Computed values

Task: estimate the PBEsol result for zinc-site magnesium in LiNbO3-type SnZnO3 (R3c, rhombohedral) (1 in 8).
Answer: substitutional energy -2.76 eV

Task: estimate the LDA result for a two-dimensional crystal of BSe (P-3m1, trigonal) (2 layers).
Answer: electron affinity (EA) 2.96 eV